Simulation summary

## α-Ga2O3:Hf (R-3c) with 1.56% of Ga replaced by Hf (6.5 × 10^20 cm^-3), neutral dopants on a regular lattice, r2SCAN cell of the dopant-free crystal, SOC off
DFT (r2SCAN) results
remark: not checked against measurements
average energy above the valence band maximum of the Hf d level in the conduction band: 6.08 eV
minimum energy E_min of the Hf d-derived band in the CB (vs. VBM): 5.90 eV
Hf d-level top in the CB (relative to VBM): 6.24 eV
Hf d-level occupancy (level in the CB): 0.0 %
Hf-projected weight of the Hf d resonance in the conduction band: 54 %

## α-cristobalite SiO2(101) with 4.9 single silanols per nm², band of the antisymmetric C-H stretch of CH3 bonded to C (4 modes per cell) at the reacting site after the step O-SiMe3* + SiH2(NEt2)2 → O-SiH2(NEt2)* + SiMe3(NEt2) (earlier: SiMe3(NMe2) binds at O-H and loses NMe2 as HNMe2), 1.6 nm² cell
DFT-PBEsol results
remark: the product may have lower forms
mean length of the bonds involved in the stretch: 1.103 Å